formula  space group  system  method  remark  result
Co2HfSi2  I4/mmm  +2.4% shear strain between [100] and [001]  PBEsol+DMFT  -  long-time d-shell moment in the paramagnet (maximum over sites) 0.119 μ_B; largest instantaneous d-shell magnetic moment 1.347 μ_B; m*/m<sub>band</sub> 1.235
trigonal La1 O6 Pb1 Sb1  P312, trigonal  biaxial ε<sub>∥</sub> = +1%, (11-20) plane  r2SCAN  -  strain energy E<sub>s</sub> 1.519 meV/atom; average of the two in-plane principal stresses (tension taken as positive) 1.622 GPa
cubic ordered GaSb<sub>0.75</sub>P<sub>0.25</sub>  P-43m, cubic  ε = -4.5% along [111], all other strain components zero  HISS  doubtful  calculated lowest direct band-gap energy E<sub>dir</sub> 1.036 eV
cubic calcium zirconium trioxide  Pm-3m, cubic  cell parameters taken from CaGeO<sub>3</sub>  LDA  without LO-TO splitting  maximum zone-center phonon frequency (no LO-TO splitting) 1088 1/cm
Ti2TaNi  P4/mmm  -  PET-OMat-S (machine-learned potential)  -  heat of formation -0.2 eV per atom
chalcopyrite GaAs<sub>0.5</sub>Sb<sub>0.5</sub>  -  -  r2SCAN  -  maximum zone-centre vibrational frequency of the computational cell 253.7 1/cm
monoclinic iridium indium boride Ir<sub>2</sub>In<sub>2</sub>B  C2/m, monoclinic  -  r2SCAN  -  lattice constant a 6.509 angstrom; lattice constant b 8.575 angstrom; c-axis lattice parameter 3.321 angstrom; density 13.01 g/cm^3; mean NN distance 2.402 angstrom; mean separation ⟨d⟩ between boron and its 4 closest neighbors 2.123 angstrom
Cs2Ag2ZrS3Se  P1  -  PBEsol  -  bulk modulus B<sub>0</sub> 26 GPa
rhombohedral intermetallic BaCaIrGa  R3m, rhombohedral  -  r2SCAN  -  ρ(300 K) 93 uOhm cm
orthorhombic intermetallic TiTaMoAl  Cmm2, orthorhombic  -  r2SCAN  -  density 8.920 g/cm^3; mean NN distance 2.750 angstrom; mean separation ⟨d⟩ between tantalum and its 14 closest neighbors 2.962 angstrom
trigonal palladium gallium germanide Pd<sub>2</sub>Ga<sub>2</sub>Ge  P-3m1, trigonal  -  MACE-MPA-0 (machine-learned potential)  -  volume per atom 17 Å3/atom
NaBiF4  P4/mmm  -  SCAN  -  heat of formation -2.7 eV per atom